formula & space group & case & functional & result & measured \\
\hline
CsZrBrCl6 & P-1 & - & r²SCAN & crystallographic density D$_x$ 2.80 g/cm³; formation energy with respect to competing phases 54 meV per atom; energy of cohesion 3.44 eV atom⁻¹ & - \\
Pt$_3$Mg$_2$Li$_4$Ge$_3$ & #156 & - & r²SCAN & crystallographic density D$_x$ 8.40 g/cm³; formation energy with respect to competing phases 1 meV per atom; energy of cohesion 3.85 eV atom⁻¹; DOS(E$_F$) 0.30 per eV per atom & - \\
BaBr2Cl4 & C2/m & - & r²SCAN & crystallographic density D$_x$ 3.03 g/cm³; formation energy with respect to competing phases 52 meV per atom; energy of cohesion 2.67 eV atom⁻¹ & - \\
CsRbSeO4 & P-3m1 & - & r²SCAN & crystallographic density D$_x$ 3.84 g/cm³; formation energy with respect to competing phases 36 meV per atom; energy of cohesion 3.71 eV atom⁻¹ & - \\
CuLiO & #194 & - & r²SCAN & crystallographic density D$_x$ 4.17 g/cm³; energy of cohesion 3.94 eV atom⁻¹ & - \\
Nb$_2$CP MAX phase & - & - & r²SCAN & crystallographic density D$_x$ 6.96 g/cm³; formation energy with respect to competing phases 11 meV per atom; energy of cohesion 6.85 eV atom⁻¹; DOS(E$_F$) 0.33 per eV per atom & density = 7.09 g/cm³ (theoretical density from lattice parameters) \\
Cs2NaCoF6 & Fm-3m & no spin & r²SCAN+rVV10 & crystallographic density D$_x$ 4.95 g/cm³; energy of cohesion 4.11 eV atom⁻¹ & - \\
Li$_2$GeTeO$_6$ & #146 & - & r²SCAN & crystallographic density D$_x$ 4.96 g/cm³; formation energy with respect to competing phases -19 meV per atom; energy of cohesion 4.38 eV atom⁻¹ & - \\
ScAgSe$_2$ & #227 & - & r²SCAN+rVV10 & crystallographic density D$_x$ 5.96 g/cm³; energy of cohesion 4.44 eV atom⁻¹ & ScAgSe2 (orthorhombic, AgErSe2 type, P212121): density = 5.33 g/cm³ (X-ray density) \\
SnPd$_2$Mg & #225 & - & r²SCAN & crystallographic density D$_x$ 8.85 g/cm³; formation energy with respect to competing phases -19 meV per atom; energy of cohesion 3.96 eV atom⁻¹; DOS(E$_F$) 0.33 per eV per atom & - \\
rock salt cadmium(II) oxide & - & - & r²SCAN & crystallographic density D$_x$ 8.18 g/cm³; formation energy with respect to competing phases -339 meV per atom; energy of cohesion 3.21 eV atom⁻¹ & density = 8.15 g/cm³ (293 K, crystalline), cohesive energy = 148 kcal/mol, or 3.21 eV per atom \\
ScMoC2 & Pmmn & - & r²SCAN & crystallographic density D$_x$ 6.13 g/cm³; energy of cohesion 6.69 eV atom⁻¹; DOS(E$_F$) 0.518 per eV per atom & - \\
ThNiRhH & P-6m2 & - & r²SCAN & crystallographic density D$_x$ 10.81 g/cm³; formation energy with respect to competing phases 150 meV per atom; energy of cohesion 5.07 eV atom⁻¹; DOS(E$_F$) 0.64 per eV per atom & - \\
NbZrP & #62 & - & r²SCAN & crystallographic density D$_x$ 6.97 g/cm³; formation energy with respect to competing phases -107 meV per atom; energy of cohesion 6.37 eV atom⁻¹; DOS(E$_F$) 0.44 per eV per atom & - \\
lithium astatide & #225 & - & r²SCAN+rVV10 & crystallographic density D$_x$ 6.14 g/cm³; formation energy with respect to competing phases -801 meV per atom & - \\
Zr4TlC3 & R-3m & - & r²SCAN & crystallographic density D$_x$ 7.96 g/cm³; formation energy with respect to competing phases 8 meV per atom; energy of cohesion 6.85 eV atom⁻¹; DOS(E$_F$) 0.22 per eV per atom & - \\
CdBi$_2$S$_4$ & #12 & - & r²SCAN+D4 & crystallographic density D$_x$ 6.37 g/cm³; formation energy with respect to competing phases 1 meV per atom & - \\
ReTeS & #216 & - & r²SCAN & crystallographic density D$_x$ 8.83 g/cm³; energy of cohesion 4.70 eV atom⁻¹ & - \\
BiTlO$_2$ & #15 & - & r²SCAN & crystallographic density D$_x$ 8.43 g/cm³; energy of cohesion 3.56 eV atom⁻¹ & - \\
RhV$_3$ & #223 & - & r²SCAN & crystallographic density D$_x$ 7.94 g/cm³; formation energy with respect to competing phases -57 meV per atom; energy of cohesion 5.23 eV atom⁻¹; DOS(E$_F$) 0.50 per eV per atom & - \\
Bi$_5$TiGd$_3$ & #193 & - & r²SCAN+rVV10 & crystallographic density D$_x$ 10.57 g/cm³; formation energy with respect to competing phases 37 meV per atom; energy of cohesion 4.16 eV atom⁻¹; DOS(E$_F$) 0.33 per eV per atom & - \\
antimony(III) phosphate & #11 & - & r²SCAN+rVV10 & crystallographic density D$_x$ 4.46 g/cm³; formation energy with respect to competing phases -73 meV per atom; energy of cohesion 5.02 eV atom⁻¹ & density = 4.45 g/cm³ (X-ray density) \\
Hg$_2$SiF$_6$ & #19 & - & r²SCAN+rVV10 & crystallographic density D$_x$ 7.05 g/cm³; energy of cohesion 3.83 eV atom⁻¹ & - \\
KBi & P4/mmm & - & r²SCAN+rVV10 & crystallographic density D$_x$ 6.23 g/cm³; formation energy with respect to competing phases 43 meV per atom; energy of cohesion 2.16 eV atom⁻¹; DOS(E$_F$) 0.33 per eV per atom & - \\